Calculated properties

According to r2SCAN+rVV10, an interstitial Ni atom in BiSbTe3 [#10] (alloy with an ordered atomic arrangement) has a nearest-neighbor Ni-Te distance (charge state +2) of 2.74 angstrom.

According to r2SCAN with HSE06 band edges, Mg on Al's site in InAlP2 [P-4m2] (in the growth that favours it most, with chemical potentials relative to the elements of -1.25 eV for Mg and -1.31 eV for Al) (remark: not checked against measurements) has a formation energy in the 0 charge state with the Fermi level at the valence band maximum of 1.31 eV, a formation energy in the -1 charge state with the Fermi level at the valence band maximum of 1.38 eV and a formation energy with the Fermi level at midgap of 0.25 eV.

At the RPBE//rev-vdW-DF2 level, the reaction Al(N(CH3)2)F* → Al(N(CH3)2)* + F* on Al-terminated D023-ZrAl3(110) (remark: this method puts whole depositions too far uphill) shows a reaction energy E_rxn, non-interacting separate adsorbates of 0.50 eV.

At the G0W0@ωB97X-D3(BJ)//ωB97X-D3(BJ) level, gaseous TiCl(NH2)2 (name: diamidochlorotitanium) (remark: not checked against measurements) shows an IE of occupied level 7, numbered from the top with degenerate levels merged of 13.7 eV, an IE of occupied level 8, numbered from the top with degenerate levels merged of 16.5 eV, an IE of occupied level 9, numbered from the top with degenerate levels merged of 23.7 eV and an IE of occupied level 10, numbered from the top with degenerate levels merged of 26.1 eV.

At the rev-vdW-DF2 level, an ordered monolayer of the sulfonic acid C8H18O3S (R-SO3H → RSO3* + ½ H2, R = octyl) on bare Pt(111) substrate (1-molecule cell, 3.75 molecules/nm²) (remark: this kind of calculation missed its lab check; such tilts were far too large) shows a θ_tilt of the chains (vs surface normal) of 45 °.

According to HSE06-D3(BJ)//r2SCAN+rVV10, the etch step SF4(g) → F (on 3 Mo) + SF3 (near the surface, with no covalent bond to it) (SF4 breaking its S-F bond) on defective monolayer MoS2 (one top-layer V_S per 16 top S sites) (A_cell = 1.40 nm²) (remark: its electronic state is in doubt; its k-points omit Γ, so the gap may be too wide; the path was followed in a higher electronic state) has a theoretical post-reaction thin-slab bandgap (products adsorbed, surface states included) of 0.42 eV.

According to r2SCAN+rVV10, a C atom (bonded to 2 H, N and C; one of 2 alike) of intact adsorbed HNEt2 on amorphous HfO2 surface at a coverage of 6.7 OH per nm² (surface concentration Γ = 0.84 nm⁻²) (remark: one small patch, and a learned potential made the glass) has a shortest C-H bond distance of 1.09 angstrom, a longest C–H bond length of 1.10 angstrom, a C-N bond distance of 1.48 angstrom, a C-C bond distance of 1.52 angstrom and a perpendicular height above the outermost heavy atom of the adsorbate-free substrate of -1.3 angstrom.

At the r2SCAN level, interstitial K in Ga7AlAs8 [F-43m] (an ordered alloy) shows a nearest-neighbor K-Ga distance (charge state +1) of 2.70 angstrom.

According to RPBE-D3//r2SCAN+rVV10, OH adsorbed on GaAs(100)-(2×2), ending in As dimers with one H each (associative (non-dissociative) adsorption at 0.78 nm⁻²) (remark: not checked against measurements; at best metastable, as a reacted form is lower in r2SCAN+rVV10; a bond of the surface opens) has an adsorption energy (negative if bound) of -2.27 eV.

At the PBEsol on r2SCAN geometries level, K incorporated on the Zr sublattice in ZrN [#225] (remark: not checked against measurements) shows a heat of solution of potassium (references: bulk K and bulk Zr) of 4.77 eV.

At the optB88-vdW//rev-vdW-DF2 level, the reaction MoCp2Cl2* → MoCp2Cl* + Cl* on Mo(110) precovered with 11.4 Si per nm² (1.75 nm² cell) (remark: the same calculation in rev-vdW-DF2 missed its lab check on clean surfaces' barriers) shows an energy of the activated complex relative to the reactant in the gas phase of -1.05 eV.

At the LAK ΔSCF on r2SCAN geometries level, an O atom (neighbours Ga at 1.90 Å (which has 4 O), In at 2.10 Å (5 O), In at 2.21 Å (5 O)) in amorphous oxide of In and Ga in the atomic ratio 2:1 (undefected host, quenched structure no. 3) (remark: not checked against measurements; a learned potential made the glass) shows an oxygen 1s core-level binding energy minus its mean value in the film without defects of -0.09 eV.